Computed values

formula	symmetry	case	theory	remark	result
In₆P₃Sb₂As	C2/m	-	GAM	-	average DOS within approximately ±0.4 eV of the Fermi level 0.480 states/eV per atom; mixing energy relative to In₂PSb and In₂PAs in the C2/m structure 11.14 meV per atom
Cd₅S₃Te₂	Imm2	-	r²SCAN	-	enthalpy of formation -0.69 eV atom⁻¹
Mg-Y compound Mg₅Y₃	I4/mmm	-	PET-OMAD-S (machine-learned potential)	-	enthalpy of formation -0.08 eV atom⁻¹
Al₂SiS	I4̄2d	under uniaxial strain of +1% in the [100] direction	MS2	-	computed smallest direct gap 1.860 eV
Hf-Nb-Ru compound Hf₃Nb₅Ru₄	I4/mmm	-	N12	-	average DOS within approximately ±0.4 eV of the Fermi level 0.866 states/eV per atom; mixing energy relative to Hf₂Ru and Nb₂Ru in the P4/mmm structure 32.89 meV per atom
lithium metaborate (LiBO₂)	Cc	-	G0W0+BSE	-	E_b (lowest direct exciton) 2.004 eV; E_X (lowest bright state) 6.897 eV; refractive index at 589 nm including excitonic effects 1.606
Zn4SeSPo2	I-4	+2% uniaxial strain along [110]	HSE06	-	computed bandgap 1.17 eV
Ta5Ru	C2/m	-	r²SCAN	-	enthalpy of formation -0.22 eV atom⁻¹
LuSc2In2N5	Imm2	-	r²SCAN	-	conduction-band effective mass 0.84 m0
titanium nickel germanide TiNiGe	Pnma	-	MS2	doubtful: it includes the strain energy of another functional's geometry	enthalpy of formation -0.73 eV atom⁻¹
Ga4AlAs3Sb2	R3m	-2.4% biaxial strain in the (10-10) plane	HSE06	-	average volume per atom 24.4 Å^3/atom
tin mercury zinc telluride SnHg₃ZnTe₅	R3m	-	HSE06	-	average volume per atom 36.0 Å^3/atom
Ta-Pt-Tl compound TaPtTl	F4̄3m	-	GGA-PBEsol	-	enthalpy of formation -0.06 eV atom⁻¹
Ta3Si	I4/mmm	on the lattice of Zr3Si	r²SCAN	-	⟨d_NN⟩ 2.956 Å; mean Ta-site bond distance (CN = 12) 3.067 Å
CsNa2BN2	I4/mmm	-	GGA-PBEsol	-	enthalpy of formation -0.55 eV atom⁻¹
ZrAuAl	P63mc	-	HSEsol	-	average volume per atom 18.2 Å^3/atom